Calculated properties

GGA-PBEsol gives P impurity at the bcc-Mo Σ11(113)[1-10] STGB (one solute atom per 0.99 nm²) (remark: the same calculation in r2SCAN missed its lab check) an impurity segregation energy from substitutional solution in bulk molybdenum, energetically most favourable site (negative if bound) of -2.04 eV.